Relaxed structures from a DFT study of an O vacancy near the interface of amorphous SiO2 on β-Ga2O3(-201)

They can include metastable forms and reference structures, such as a clean host or a free molecule. Learned potentials proposed many of the starting structures, and made any amorphous part.

A reaction's end (Ga60HO155Si33, charge +1), relaxed in HSE06:
249
Lattice="10.5862 0 0 0.3246 10.5813 0 0 0 27.0751" pbc="T T T"
Ga 4.085 6.821 0.332
Ga 7.963 0.584 0.366
Ga 10.248 2.901 0.688
Ga 1.756 4.752 0.729
H 2.344 0.636 0.851
O 9.747 1.117 0.888
O 3.499 5.162 0.906
O 8.015 9.392 0.905
O 5.791 7.174 0.956
O 1.42 2.998 1.147
O 9.009 6.593 1.071
O 10.761 8.981 1.292
O 6.895 1.62 1.407
O 3.017 8.008 1.441
Ga 6.346 8.844 1.35
O 4.054 2.375 1.547
O 6.28 4.466 1.488
O 5.051 10.085 1.544
O 9.04 3.874 1.584
O 0.83 5.974 1.728
Ga 9.004 8.393 2.244
Ga 5.279 1.195 2.347
Ga 7.417 3.21 2.303
Ga 4.557 4.087 2.253
Ga 10.523 0.075 2.396
Ga 6.562 6.093 2.365
Ga 2.445 2.187 2.543
Ga 1.458 7.539 2.487
Ga 9.679 5.46 2.561
Ga 3.578 9.482 2.587
O 7.193 7.981 2.983
O 0.743 1.507 3.281
O 1.699 9.341 3.333
O 9.405 9.995 3.327
O 5.076 5.636 3.426
O 10.055 7.293 3.43
O 3.382 0.705 3.452
O 5.763 2.842 3.473
O 2.965 3.71 3.479
O 7.951 5.334 3.469
O 6.302 0.061 3.638
O 8.523 2.226 3.627
O 10.712 4.343 3.725
O 2.326 6.529 3.822
O 4.588 8.452 3.754
Ga 7.943 0.603 4.215
Ga 10.184 2.674 4.238
Ga 1.798 4.839 4.295
Ga 4.051 6.797 4.345
Ga 6.245 8.989 4.322
Ga 3.389 0.914 5.342
Ga 5.571 3.074 5.291
Ga 7.754 5.226 5.322
Ga 9.912 7.324 5.311
Ga 1.522 9.413 5.272
O 7.275 3.536 5.847
O 3.215 9.805 5.836
O 5.077 1.385 5.86
O 9.457 5.638 5.881
O 1.015 7.755 5.855
O 0.027 0.037 6.014
O 6.555 6.415 6.035
O 8.693 8.507 6
O 7.857 0.711 6.07
O 2.232 2.131 6.085
O 10.07 2.799 6.086
O 4.419 4.247 6.104
O 1.654 4.907 6.137
O 6.009 9.154 6.119
O 3.829 7.003 6.156
Ga 0.672 1.558 7.113
Ga 8.27 2.459 7.103
Ga 2.874 3.658 7.149
Ga 10.482 4.545 7.14
Ga 2.061 6.658 7.13
Ga 7.179 7.915 7.145
Ga 9.361 10.037 7.061
Ga 6.067 0.356 7.158
Ga 5.034 5.777 7.151
Ga 4.216 8.787 7.158
O 9.471 1.218 8.102
O 0.507 6.084 8.135
O 5.429 7.539 8.122
O 2.653 8.204 8.113
O 7.598 9.676 8.1
O 4.82 10.357 8.114
O 6.739 1.881 8.164
O 1.079 3.304 8.172
O 8.923 3.953 8.162
O 3.253 5.398 8.15
O 10.397 8.941 8.242
O 1.687 0.474 8.319
O 6.093 4.704 8.329
O 8.24 6.801 8.294
O 3.906 2.596 8.384
Ga 7.761 5.144 8.938
Ga 9.919 7.28 8.855
Ga 1.487 9.389 8.88
Ga 3.352 0.938 8.998
Ga 5.574 3.06 8.995
Ga 9.344 1.324 9.959
Ga 3.121 5.508 10.013
Ga 5.264 7.652 9.996
Ga 7.426 9.803 9.98
Ga 0.947 3.412 10.061
O 6.992 8.071 10.403
O 9.154 10.226 10.4
O 4.821 5.944 10.479
O 0.416 1.752 10.579
O 2.63 3.855 10.623
O 9.813 7.296 10.697
O 4.175 8.906 10.691
O 1.304 9.404 10.704
O 5.969 0.355 10.822
O 3.135 1.13 10.803
O 5.624 3.231 10.839
O 7.663 5.192 10.798
O 2.017 6.757 10.772
O 10.351 4.564 10.939
O 8.314 2.274 11.279
Ga 7.969 7.03 11.629
Ga 10.214 9.163 11.627
Ga 0.486 6.171 11.705
Ga 5.731 4.908 11.835
Ga 2.686 8.357 11.752
Ga 1.48 0.693 11.928
Ga 6.417 1.823 11.981
Ga 3.529 2.792 12.046
Ga 8.764 4.127 12.001
Ga 4.653 10.442 11.968
O 8.629 8.65 12.459
O 10.368 0.165 12.643
O 6.359 6.474 12.63
O 2.929 9.991 12.692
O 4.753 1.577 12.786
O 4.183 4.413 12.849
O 0.685 7.854 12.837
O 1.913 2.299 12.94
Ga 9.114 1.401 12.961
O 1.417 5.144 13.017
O 8.966 5.949 12.954
O 3.647 7.268 12.999
O 6.977 3.696 13.174
O 5.693 9.363 13.18
O 7.468 0.736 13.346
O 9.684 3.095 13.355
Ga 7.466 9.505 13.55
Ga 3.082 5.682 13.615
Ga 5.373 7.631 13.722
Ga 0.835 3.536 13.755
Si 8.412 6.576 14.429
O 7.381 7.845 14.527
Si 0.552 7.879 14.47
Si 6.99 3.876 14.831
O 1.659 6.848 15.049
O 0.863 9.374 14.952
O 9.773 7.227 15.05
O 7.803 5.254 15.168
O 4.816 7.243 15.402
O 7.651 2.556 15.515
O 5.505 3.997 15.494
O 0.75 4.188 15.46
O 9.261 0.412 15.595
O 3.142 5.161 15.659
Si 1.504 5.497 15.961
Si 0.487 10.455 16.084
O 1.16 1.15 16.252
Si 8.115 1.282 16.387
O 3.265 2.786 16.383
Si 4.19 4.102 16.403
Si 4.849 8.039 16.76
O 3.886 9.365 16.837
O 6.874 0.372 16.898
O 6.375 8.505 17.115
Si 2.135 2.014 17.244
O 0.946 5.963 17.372
O 0.497 9.597 17.439
O 8.948 1.747 17.678
O 4.492 4.577 17.927
O 4.275 7.146 18.002
Si 6.742 9.806 17.985
O 3.022 1.07 18.178
O 8.192 4.181 18.184
O 1.32 2.991 18.251
Si 3.799 10.124 18.276
O 9.166 6.466 18.742
Si 8.525 2.754 18.845
Si 4.896 5.905 18.806
O 6.498 6.106 18.801
Si 0.197 6.297 18.768
O 5.353 10.138 18.806
Si 0.981 9.241 18.939
O 7.977 9.521 19.002
Si 7.936 5.482 19.112
O 2.567 9.487 19.141
O 0.774 7.688 19.295
O 7.146 2.245 19.522
Si 0.69 3.462 19.673
O 0.581 5.072 19.734
O 9.793 2.829 19.84
O 10.517 10.11 19.837
O 4.342 5.903 20.329
Si 8.968 9.799 20.257
O 7.928 4.992 20.654
O 1.566 3.036 20.939
Si 6.931 1.606 20.997
O 8.011 0.426 21.105
O 5.408 1.077 21.115
O 9.085 8.562 21.299
O 3.288 10.356 21.672
Si 4.419 5.589 21.931
Si 7.326 4.361 22.021
Si 4.153 0.847 22.101
O 7.35 2.744 22.061
O 5.762 4.728 22.167
Si 2.339 3.358 22.314
O 3.054 4.8 22.318
O 3.509 2.273 22.424
O 0.879 8.818 22.52
Si 9.818 8.665 22.742
Si 2.134 9.851 22.755
O 4.529 6.849 22.953
O 1.099 0.643 23.188
O 8.277 4.923 23.194
O 4.79 0.333 23.49
O 9.267 10.001 23.495
O 1.318 3.186 23.591
O 9.312 7.36 23.558
O 3.046 9.308 23.978
Si 8.285 6.23 24.142
Si 0.84 1.794 24.263
O 6.739 6.603 24.324
Si 5.214 7.11 24.426
Si 4.47 9.889 24.53
O 9.875 1.642 24.7
O 5.478 8.684 24.736
Si 8.999 0.256 24.867
O 1.667 1.508 25.647
O 8.797 5.864 25.616
O 4.265 6.59 25.616
O 7.678 0.692 25.656
O 3.847 0.051 25.942
O 10.017 9.765 25.895
O 0.312 7.304 26.377
O 1.891 9.483 26.434
Si 2.36 0.309 26.48
Si 0.442 8.869 26.723
O 0.147 4.666 26.751
Si 9.852 6.103 26.785

A reaction's end (Ga60HO155Si33, charge +1), relaxed in HSE06:
249
Lattice="10.5862 0 0 0.3246 10.5813 0 0 0 27.0751" pbc="T T T"
H 1.849 2.464 0.076
Ga 4.096 6.869 0.252
Ga 7.964 0.615 0.37
Ga 10.155 2.914 0.581
Ga 1.736 4.861 0.654
O 3.492 5.178 0.761
O 9.768 1.129 0.86
O 1.479 2.953 0.881
O 5.797 7.2 0.907
O 8.026 9.429 0.917
O 8.964 6.567 1.055
Ga 6.356 8.857 1.326
O 10.75 8.914 1.296
O 6.919 1.683 1.401
O 3.001 8.001 1.352
O 4.051 2.39 1.505
O 6.264 4.5 1.466
O 9.051 3.882 1.582
O 5.152 10.155 1.551
O 0.818 5.978 1.723
Ga 4.532 4.132 2.2
Ga 0.04 0.083 2.348
Ga 5.318 1.245 2.35
Ga 7.411 3.268 2.323
Ga 6.536 6.133 2.343
Ga 8.987 8.469 2.292
Ga 3.491 9.654 2.341
Ga 1.45 7.588 2.424
Ga 2.495 2.137 2.547
Ga 9.649 5.497 2.557
O 7.162 8.019 2.979
O 0.756 1.61 3.191
O 2.882 3.792 3.31
O 1.668 9.386 3.309
O 9.461 10.062 3.298
O 7.911 5.319 3.446
O 5.011 5.716 3.356
O 10.003 7.303 3.422
O 3.435 0.768 3.486
O 5.734 2.9 3.458
O 6.337 0.13 3.647
O 8.519 2.272 3.636
O 4.495 8.576 3.633
O 10.696 4.387 3.702
O 2.284 6.596 3.787
Ga 7.988 0.628 4.217
Ga 10.189 2.716 4.217
Ga 1.785 4.898 4.254
Ga 4.012 6.922 4.264
Ga 6.139 9.079 4.259
Ga 1.526 9.432 5.242
Ga 5.58 3.083 5.287
Ga 7.754 5.234 5.309
Ga 9.911 7.34 5.306
Ga 3.406 0.923 5.362
O 7.279 3.546 5.84
O 1.013 7.779 5.839
O 3.208 9.822 5.838
O 5.094 1.402 5.869
O 9.456 5.65 5.859
O 0.036 0.061 5.994
O 6.561 6.422 6.017
O 8.706 8.53 5.998
O 7.877 0.729 6.07
O 2.24 2.152 6.067
O 10.083 2.819 6.068
O 4.414 4.258 6.071
O 1.659 4.929 6.098
O 3.833 7.033 6.101
O 5.995 9.167 6.078
Ga 0.68 1.573 7.097
Ga 8.277 2.472 7.098
Ga 2.875 3.678 7.128
Ga 10.485 4.561 7.121
Ga 5.032 5.796 7.102
Ga 2.064 6.679 7.099
Ga 7.179 7.933 7.106
Ga 4.219 8.8 7.139
Ga 9.374 10.052 7.053
Ga 6.078 0.369 7.155
O 9.483 1.234 8.092
O 8.925 3.973 8.145
O 3.255 5.42 8.117
O 0.509 6.102 8.108
O 5.429 7.553 8.093
O 2.66 8.212 8.1
O 7.593 9.687 8.085
O 4.823 10.372 8.101
O 6.749 1.896 8.163
O 1.085 3.325 8.153
O 10.405 8.957 8.235
O 1.692 0.488 8.307
O 6.088 4.722 8.302
O 8.241 6.819 8.273
O 3.909 2.614 8.366
Ga 9.92 7.294 8.84
Ga 7.755 5.164 8.916
Ga 1.497 9.4 8.87
Ga 3.357 0.956 8.985
Ga 5.577 3.079 8.979
Ga 9.348 1.329 9.95
Ga 0.947 3.423 10.046
Ga 3.12 5.522 9.984
Ga 5.266 7.663 9.968
Ga 7.427 9.81 9.97
O 6.993 8.076 10.388
O 9.157 10.23 10.387
O 4.819 5.956 10.455
O 0.421 1.762 10.566
O 2.631 3.869 10.601
O 9.816 7.301 10.685
O 4.181 8.911 10.681
O 1.308 9.409 10.695
O 5.976 0.362 10.821
O 3.139 1.142 10.79
O 5.624 3.24 10.825
O 7.661 5.198 10.78
O 2.022 6.765 10.764
O 10.354 4.572 10.93
O 8.317 2.279 11.268
Ga 7.966 7.034 11.618
Ga 10.217 9.166 11.618
Ga 0.491 6.179 11.697
Ga 2.695 8.363 11.746
Ga 5.725 4.919 11.811
Ga 1.483 0.7 11.917
Ga 6.418 1.838 11.982
Ga 3.531 2.797 12.026
Ga 8.765 4.132 11.988
Ga 4.661 10.447 11.96
O 8.629 8.653 12.446
O 10.37 0.171 12.631
O 6.353 6.476 12.617
O 2.934 9.999 12.68
O 4.752 1.584 12.776
O 4.184 4.419 12.827
O 0.682 7.856 12.838
Ga 9.115 1.407 12.947
O 1.915 2.309 12.927
O 8.954 5.943 12.945
O 1.417 5.153 13.014
O 3.645 7.274 13.005
O 6.973 3.672 13.17
O 5.694 9.365 13.175
O 7.475 0.735 13.343
O 9.684 3.1 13.344
Ga 7.468 9.506 13.541
Ga 3.087 5.68 13.606
Ga 0.835 3.542 13.746
Ga 5.376 7.634 13.724
Si 8.399 6.562 14.423
O 7.378 7.84 14.516
Si 0.543 7.878 14.474
Si 6.976 3.848 14.829
O 9.763 7.211 15.043
O 0.844 9.379 14.954
O 1.649 6.855 15.068
O 7.775 5.241 15.156
O 4.833 7.247 15.41
O 7.649 2.538 15.528
O 5.479 3.941 15.481
O 0.737 4.19 15.452
O 9.259 0.4 15.649
O 3.141 5.148 15.632
Si 1.505 5.49 15.957
Si 0.481 10.429 16.124
O 1.144 1.124 16.352
Si 8.097 1.267 16.417
Si 4.172 4.083 16.401
O 3.197 2.805 16.453
Si 4.87 8.033 16.775
O 6.854 0.348 16.914
O 3.927 9.373 16.854
O 6.396 8.479 17.159
Si 2.119 1.991 17.345
O 0.976 5.914 17.394
O 0.509 9.517 17.444
O 8.881 1.722 17.742
O 4.508 4.575 17.908
O 4.266 7.139 18.004
Si 6.758 9.787 18.023
O 3.065 1.054 18.227
O 8.081 4.136 18.194
Si 3.828 10.104 18.306
O 1.308 2.905 18.414
O 9.165 6.407 18.708
Si 4.888 5.895 18.802
O 6.487 6.128 18.819
Si 0.198 6.254 18.774
Si 8.426 2.729 18.896
Si 1.008 9.188 18.945
O 5.375 10.114 18.856
O 8.002 9.53 19.041
Si 7.911 5.463 19.103
O 2.592 9.446 19.147
O 0.773 7.642 19.312
O 7.059 2.21 19.607
Si 0.608 3.435 19.786
O 0.558 5.047 19.766
O 10.569 10.082 19.84
O 9.695 2.838 19.884
O 4.316 5.838 20.314
Si 9.022 9.807 20.275
O 7.915 4.975 20.644
O 8.151 0.474 21.118
Si 6.972 1.557 21.097
O 1.332 3.07 21.168
O 9.111 8.592 21.347
O 5.546 0.845 21.374
O 3.338 10.261 21.757
Si 4.421 5.554 21.917
Si 7.337 4.353 22.023
O 3.556 2.281 22.099
O 7.373 2.737 22.122
Si 4.152 0.806 22.19
O 5.77 4.704 22.169
Si 2.37 3.319 22.371
O 3.067 4.772 22.361
O 0.91 8.804 22.553
Si 9.853 8.71 22.783
O 4.548 6.856 22.873
Si 2.216 9.736 22.86
O 8.323 4.952 23.152
O 1.306 0.529 23.46
O 9.395 10.096 23.523
O 9.317 7.418 23.61
O 4.467 0.548 23.757
O 1.622 3.05 23.82
O 3.111 9.082 24.028
Si 8.293 6.249 24.111
O 6.744 6.594 24.258
Si 5.253 7.184 24.318
Si 1.122 1.683 24.534
O 5.612 8.764 24.504
Si 4.434 9.831 24.63
Si 9.102 0.28 24.94
O 10.139 1.582 24.963
O 4.305 6.742 25.54
O 8.749 5.83 25.593
O 7.776 0.828 25.651
O 1.94 1.444 25.965
O 9.876 9.657 25.952
O 4.178 10.26 26.164
O 0.281 7.236 26.364
O 1.781 9.454 26.357
O 10.688 4.647 26.738
Si 0.382 8.804 26.72
Si 9.778 6.083 26.771
Si 2.438 0.072 26.882

A reaction's end (Ga60HO155Si33, charge +1), relaxed in r2SCAN:
249
Lattice="10.5862 0 0 0.3246 10.5813 0 0 0 27.0751" pbc="T T T"
H 1.866 2.455 0.081
Ga 4.096 6.87 0.25
Ga 7.968 0.609 0.385
Ga 10.162 2.897 0.56
Ga 1.747 4.85 0.652
O 3.505 5.169 0.758
O 9.782 1.109 0.865
O 1.486 2.942 0.89
O 5.806 7.192 0.892
O 8.035 9.416 0.912
O 8.966 6.555 1.053
Ga 6.36 8.851 1.323
O 10.754 8.898 1.296
O 6.925 1.679 1.413
O 3.002 7.993 1.355
O 4.059 2.383 1.497
O 6.275 4.492 1.454
O 5.159 10.154 1.546
O 9.063 3.867 1.572
O 0.827 5.964 1.726
Ga 4.541 4.128 2.199
Ga 7.423 3.268 2.334
Ga 6.55 6.127 2.333
Ga 8.995 8.454 2.288
Ga 3.496 9.65 2.338
Ga 0.051 0.073 2.355
Ga 5.322 1.239 2.364
Ga 1.45 7.579 2.432
Ga 2.501 2.132 2.546
Ga 9.662 5.48 2.554
O 7.171 8 2.979
O 0.77 1.596 3.209
O 2.897 3.784 3.318
O 1.676 9.38 3.312
O 9.469 10.046 3.305
O 7.92 5.291 3.441
O 5.026 5.708 3.356
O 10.016 7.29 3.422
O 3.456 0.765 3.485
O 5.74 2.899 3.461
O 8.528 2.264 3.642
O 4.503 8.572 3.631
O 6.344 0.118 3.651
O 10.704 4.377 3.707
O 2.291 6.591 3.793
Ga 7.997 0.617 4.222
Ga 10.2 2.704 4.227
Ga 1.795 4.889 4.259
Ga 4.023 6.914 4.266
Ga 6.151 9.063 4.264
Ga 1.527 9.434 5.244
Ga 5.58 3.087 5.29
Ga 7.756 5.232 5.308
Ga 9.913 7.34 5.307
Ga 3.408 0.925 5.362
O 7.28 3.546 5.849
O 1.015 7.78 5.848
O 3.21 9.823 5.844
O 5.097 1.404 5.876
O 9.457 5.648 5.866
O 0.032 0.067 5.987
O 6.558 6.428 6.003
O 8.702 8.534 5.987
O 7.874 0.731 6.077
O 2.236 2.158 6.056
O 10.081 2.822 6.078
O 4.408 4.266 6.062
O 1.658 4.93 6.104
O 3.834 7.037 6.104
O 5.994 9.169 6.083
Ga 0.683 1.574 7.102
Ga 8.281 2.471 7.104
Ga 2.876 3.678 7.131
Ga 10.487 4.56 7.127
Ga 5.034 5.797 7.106
Ga 2.066 6.679 7.103
Ga 7.181 7.933 7.108
Ga 4.223 8.8 7.14
Ga 9.375 10.053 7.057
Ga 6.083 0.368 7.157
O 9.49 1.23 8.095
O 3.26 5.419 8.119
O 0.516 6.097 8.123
O 5.436 7.55 8.096
O 2.668 8.207 8.113
O 7.601 9.683 8.088
O 4.834 10.365 8.114
O 6.759 1.89 8.181
O 1.091 3.322 8.157
O 8.933 3.966 8.165
O 10.409 8.956 8.234
O 1.7 0.488 8.305
O 6.09 4.719 8.299
O 8.242 6.817 8.272
O 3.912 2.611 8.363
Ga 9.922 7.293 8.845
Ga 7.757 5.162 8.922
Ga 1.502 9.4 8.874
Ga 3.365 0.951 8.993
Ga 5.579 3.077 8.986
Ga 9.341 1.341 9.953
Ga 3.116 5.531 9.987
Ga 5.261 7.672 9.972
Ga 7.421 9.821 9.972
Ga 0.947 3.428 10.05
O 6.991 8.084 10.394
O 9.154 10.238 10.394
O 4.819 5.962 10.458
O 0.418 1.766 10.573
O 2.632 3.875 10.606
O 9.809 7.312 10.69
O 4.172 8.926 10.676
O 1.307 9.429 10.7
O 5.966 0.377 10.818
O 3.14 1.15 10.798
O 5.604 3.244 10.833
O 7.651 5.202 10.787
O 2.01 6.778 10.754
O 10.346 4.579 10.928
O 8.31 2.288 11.274
Ga 7.967 7.043 11.622
Ga 10.214 9.175 11.622
Ga 0.486 6.182 11.701
Ga 2.686 8.371 11.749
Ga 5.726 4.927 11.815
Ga 1.481 0.704 11.92
Ga 6.418 1.846 11.991
Ga 3.538 2.807 12.028
Ga 8.762 4.137 11.996
Ga 4.659 10.455 11.965
O 8.632 8.659 12.463
O 10.372 0.172 12.649
O 6.357 6.482 12.625
O 2.933 10.004 12.695
O 4.753 1.591 12.795
O 4.189 4.427 12.842
O 0.691 7.863 12.834
O 1.92 2.312 12.934
Ga 9.117 1.41 12.964
O 1.419 5.157 13.012
O 8.964 5.95 12.951
O 3.647 7.282 12.994
O 6.973 3.682 13.17
O 5.696 9.374 13.18
O 7.47 0.746 13.355
O 9.683 3.107 13.357
Ga 3.088 5.692 13.615
Ga 7.471 9.513 13.561
Ga 5.375 7.64 13.722
Ga 0.84 3.546 13.753
Si 8.407 6.57 14.434
O 7.376 7.845 14.533
Si 0.555 7.886 14.473
Si 6.979 3.854 14.833
O 0.867 9.387 14.948
O 1.663 6.86 15.065
O 9.773 7.223 15.051
O 7.781 5.247 15.166
O 4.818 7.239 15.402
O 7.658 2.542 15.525
O 5.482 3.942 15.485
O 0.727 4.198 15.461
O 9.249 0.384 15.63
O 3.141 5.146 15.638
Si 1.506 5.496 15.963
Si 0.478 10.43 16.117
O 1.126 1.137 16.345
Si 8.093 1.258 16.404
O 3.194 2.792 16.44
Si 4.167 4.074 16.399
Si 4.851 8.031 16.767
O 3.913 9.379 16.848
O 6.841 0.345 16.896
O 6.379 8.473 17.158
Si 2.104 1.999 17.34
O 0.981 5.932 17.4
O 0.505 9.515 17.44
O 8.883 1.701 17.734
O 4.489 4.558 17.914
O 4.237 7.131 17.989
Si 6.75 9.787 18.015
O 3.036 1.057 18.238
O 8.078 4.129 18.169
Si 3.817 10.109 18.306
O 1.295 2.929 18.402
O 9.147 6.416 18.678
Si 4.87 5.891 18.791
O 6.47 6.126 18.79
Si 10.768 6.264 18.773
Si 8.419 2.721 18.879
Si 1.003 9.193 18.947
O 5.368 10.124 18.853
O 8.002 9.535 19.028
Si 7.898 5.462 19.074
O 2.59 9.433 19.151
O 0.748 7.651 19.328
O 7.044 2.206 19.585
Si 0.591 3.441 19.784
O 0.527 5.055 19.771
O 10.57 10.101 19.839
O 9.68 2.833 19.88
O 4.303 5.848 20.306
Si 9.02 9.816 20.266
O 7.903 4.981 20.62
O 8.147 0.483 21.11
Si 6.963 1.562 21.083
O 1.319 3.072 21.165
O 9.105 8.6 21.341
O 5.54 0.845 21.368
O 3.327 10.272 21.752
Si 4.41 5.563 21.911
Si 7.33 4.363 22.005
O 3.555 2.295 22.09
O 7.368 2.746 22.105
Si 4.144 0.815 22.185
O 5.761 4.712 22.16
Si 2.361 3.326 22.367
O 3.053 4.784 22.358
O 0.903 8.806 22.55
Si 9.843 8.723 22.782
O 4.54 6.868 22.866
Si 2.208 9.741 22.859
O 8.322 4.965 23.131
O 1.29 0.533 23.464
O 9.393 10.118 23.518
O 9.302 7.436 23.617
O 4.454 0.563 23.758
O 1.623 3.054 23.824
O 3.108 9.089 24.027
Si 8.285 6.252 24.107
O 6.732 6.582 24.265
Si 5.247 7.191 24.312
Si 1.127 1.687 24.544
O 5.619 8.772 24.483
Si 4.436 9.835 24.627
Si 9.104 0.282 24.949
O 10.145 1.59 24.995
O 4.289 6.758 25.534
O 8.75 5.817 25.584
O 7.775 0.826 25.665
O 9.88 9.642 25.942
O 1.963 1.441 25.966
O 4.194 10.245 26.169
O 0.289 7.224 26.359
O 1.788 9.45 26.358
O 10.699 4.636 26.727
Si 0.388 8.793 26.717
Si 9.781 6.071 26.762
Si 2.451 0.063 26.886
